Calculated properties

Within ωB97M-V//ωB97X-D3(BJ), gas-phase Rh(CO)(NH3) fragmentation yielding Rh(NH3) and CO (remark: not checked against measurements; unsure, as CCSD(T) disagrees) is found to have a bond cleavage energy at 0 K of 2.36 eV.
The reaction O-[C3H9Si]* + AlMe2(OiPr) → O-AlMe(OiPr)* + [C3H9Si]Me (AlMe2(OiPr) = isopropoxodimethylaluminium) at a full inhibitor layer of (dimethylamino)trimethylsilane (bound by SiMe3(NMe2) + H* → SiC3H9* + C2H7N; 2.7 per nm²), less one molecule per cell, on amorphous Al2O3 with 7.2 OH per nm² (1.11 nm² cell) was studied in HSE06-D3(BJ)//r2SCAN+rVV10 (remark: not checked against measurements; a higher saddle may lie on the way; one patch of a glass that a learned potential made; the slab has a lower form), where its apparent activation energy relative to the separated reactants equals -0.44 eV and its reaction barrier from the adsorbed state equals 1.97 eV.